r2SCAN gives BaSr6Ir (space group C2/c, #15) a slope of ln(magnetic moment) vs. ln(volume) of -0.81 and a bulk modulus B of 11.8 GPa.
r2SCAN gives MnTh2N3 (space group Immm, #71) a slope of ln(magnetic moment) vs. ln(volume) of 0.88 and a bulk modulus B of 201 GPa.
r2SCAN gives Sc5Ta (space group Amm2) a slope of ln(magnetic moment) vs. ln(volume) of 0.18 and a bulk modulus B of 70.6 GPa.
r2SCAN gives LaMnRuP2 (space group I-4m2, #119) a slope of ln(magnetic moment) vs. ln(volume) of 0.99 and a bulk modulus B of 110 GPa.